r2SCAN run on CoSb3 [Im-3], neutral Sb vacancy, 32-atom cell, Sb-rich finished: defect formation enthalpy ΔHf = 2.9 eV
PBE+D3(BJ) run on HfO₂ [P3̄m1], neutral V_O defect, 27-atom simulation cell, O-rich chemical potentials finished: defect formation enthalpy ΔHf = 7.0 eV
SevenNet-0 (machine-learned potential) run on Ta₄ZrC₅ [R3̄m], neutral V_C defect (site 3 of 3), 40-atom cell, μi = μi(pure element) finished: defect formation enthalpy ΔHf = 0.7 eV
MACE-MPA-0 (machine-learned potential) run on Al₂GaPAs₂ [P3m1], neutral V_Ga defect, 24-atom cell, μi = μi(pure element) finished: defect formation enthalpy ΔHf = 3.1 eV
MACE-MPA-0 (machine-learned potential) run on rock salt ZrN [Fm3̄m], neutral V_Zr defect, 32-atom simulation cell, Zr-rich chemical potentials finished: defect formation enthalpy ΔHf = 2.9 eV
LDA run on NbHfN₂ [P3̄m1], neutral V_N defect (next to 6 Hf), 32-atom cell, μi = μi(pure element) finished: defect formation enthalpy ΔHf = 4.4 eV
PBEsol run on B1 RbCl, neutral Clᵢ defect, 32-atom simulation cell, Rb-rich chemical potentials (remark: doubtful) finished: defect formation enthalpy ΔHf = 5.5 eV
PET-OMat-S (machine-learned potential) run on RhGe [Pnma], neutral Ge vacancy, 32-atom cell, Ge-rich finished: defect formation enthalpy ΔHf = 2.6 eV
PBEsol run on Ti₈C₅ [R3̄m], neutral V_C defect (site 1 of 3), 26-atom simulation cell, C-rich chemical potentials finished: defect formation enthalpy ΔHf = 2.9 eV
PW91 run on PbSb2O6-type SrSb₂O₆ [P3̄1m], neutral Oᵢ defect, 27-atom cell, μi = μi(pure element) (remark: doubtful: it includes the strain energy of another functional's geometry) finished: defect formation enthalpy ΔHf = 1.5 eV
revTPSS run on WTaN₂ [P3m1], neutral W_Ta defect, -1.2% biaxial (0001) strain, 36-atom supercell, elemental reference states (remark: doubtful: it includes the strain energy of another functional's geometry) finished: defect formation enthalpy ΔHf = 1.9 eV
PET-OMat-S (machine-learned potential) run on Mo7W [Im-3m], neutral Mo-on-W antisite, 32-atom cell, Mo-rich finished: defect formation enthalpy ΔHf = 0.0 eV
r2SCAN run on CrNaN₂ [I4̄2d], neutral V_Na defect, 32-atom cell, μi = μi(pure element) (remark: doubtful: it includes the strain energy of another functional's geometry) finished: defect formation enthalpy ΔHf = 2.1 eV
vdW-DF-C09 run on Sn2SSe [R-3m], neutral Sn vacancy (next to 6 Se), 32-atom cell, from the pure elements (remark: doubtful: it includes the strain energy of another functional's geometry) finished: defect formation enthalpy ΔHf = 1.1 eV
PET-OMat-S (machine-learned potential) run on ordered Hf₀.₅Zr₀.₅Ge₀.₅Sn₀.₅O₄ [I4̄], neutral Hᵢ defect, 24-atom cell, μi = μi(pure element) finished: defect formation enthalpy ΔHf = 2.9 eV
MACE-MPA-0 (machine-learned potential) run on NaCl-type BaTe, neutral V_Ba defect, 32-atom simulation cell, Te-rich chemical potentials finished: defect formation enthalpy ΔHf = 0.6 eV
SevenNet-0 (machine-learned potential) run on WSe₂, neutral V_Se defect in a sheet, 36-atom simulation cell, W-rich chemical potentials finished: defect formation enthalpy ΔHf = 1.4 eV
r2SCAN run on α-Sn [Fd3̄m], neutral Cuᵢ defect, 32-atom cell, μi = μi(pure element) (remark: doubtful: it includes the strain energy of another functional's geometry) finished: defect formation enthalpy ΔHf = 1.5 eV
PBE run on hexagonal Ta₅Si₃ [P6₃/mcm], neutral Si_Ta defect (8-fold site), 32-atom simulation cell, Ta-rich chemical potentials finished: defect formation enthalpy ΔHf = 2.9 eV
r2SCAN run on MoRe₃O₁₂ [P4/mmm], neutral Reᵢ defect, 32-atom cell, μi = μi(pure element) (remark: doubtful) finished: defect formation enthalpy ΔHf = 3.2 eV
r2SCAN run on ScGaO3 [Cm], neutral Cu interstitial, 30-atom cell, from the pure elements (remark: doubtful: it includes the strain energy of another functional's geometry) finished: defect formation enthalpy ΔHf = 3.0 eV
PBE run on ordered Ga₀.₂Al₀.₈As [I4̄], neutral Ga_Al defect, 30-atom cell, μi = μi(pure element) (remark: doubtful: it includes the strain energy of another functional's geometry) finished: defect formation enthalpy ΔHf = 0.3 eV
optB88-vdW run on NbWIr2O8 [Cmmm], neutral Ir vacancy, 24-atom cell, from the pure elements (remark: doubtful: it includes the strain energy of another functional's geometry) finished: defect formation enthalpy ΔHf = -0.2 eV
PBE run on HfZr3O8 [P-4m2], neutral Zr vacancy (site 1 of 2), 48-atom cell, from the pure elements finished: defect formation enthalpy ΔHf = 15.9 eV